Calculated properties

ordered AlAs<sub>0.5</sub>P<sub>0.5</sub> [P-4m2] (4 + 4 superlattice) was studied in PET-OMat-S+D3(BJ) (machine-learned potential), where its volume equals 21.5 A^3/atom.
Within DFT-PBEsol, cubic cadmium telluride is found to have a crystallographic density D<sub>x</sub> of 5.822 g cm⁻³, an average distance from each atom to its closest neighbor of 2.812 Å, an a-axis lattice constant of 6.494 Å and an average nearest-neighbor distance at the 4-coordinate Cd site of 2.812 Å. Experimentally, it has a density of 5.85 g/cm³ (300 K) and a = 6.48 Å (zincblende, 300 K).
B1 barium telluride (+1.5% uniaxial strain along [110], other dimensions held) was studied in HSEsol, where its theoretical lowest direct bandgap equals 2.615 eV.
GaBP2 [P3m1] was studied in DFT (LDA), where its Hill-averaged shear modulus G<sub>H</sub> equals 81.12 GPa, its Hill Young's modulus E<sub>H</sub> equals 197.8 GPa, its stiffness matrix element C11 equals 220.7 GPa, its stiffness matrix element C12 equals 56.27 GPa and its stiffness matrix element C13 equals 47.50 GPa.